Simulation summary

Calculations on Ca2YMgSe4 [P2/m] with r²SCAN yield a unscreened plasma energy of free electrons of 3.27 eV, a least unscreened plasma energy over polarisations of 2.93 eV, a lowest plasmon of 1.58 eV, a width of clear window above plasmon of 2.18 eV, a sunlight absorbed by an opaque piece of 72 % and a daylight through a 10 nm film of 90 %.
With r²SCAN, we obtain for Ni2Pt3Ag [P-3m1] a unscreened plasma energy of free electrons of 6.79 eV, a least unscreened plasma energy over polarisations of 4.98 eV, a lowest plasmon of 23.51 eV, a plasmonic quality −ε1/ε2 at 633 nm of 0.71, a sunlight absorbed by an opaque piece of 28 % and a daylight through a 10 nm film of 23 %.
With r²SCAN, we obtain for SrPtZn2Ga [Imm2] a unscreened plasma energy of free electrons of 5.48 eV, a least unscreened plasma energy over polarisations of 4.69 eV, a lowest plasmon of 11.78 eV, a plasmonic quality −ε1/ε2 at 633 nm of 0.80, a sunlight absorbed by an opaque piece of 31 % and a daylight through a 10 nm film of 36 %.
With r²SCAN, we obtain for Mg5GaAl2 [Cmcm] a unscreened plasma energy of free electrons of 6.48 eV, a least unscreened plasma energy over polarisations of 5.94 eV, a lowest plasmon of 12.55 eV, a plasmonic quality −ε1/ε2 at 633 nm of 2.1, a sunlight absorbed by an opaque piece of 12 % and a daylight through a 10 nm film of 16 %.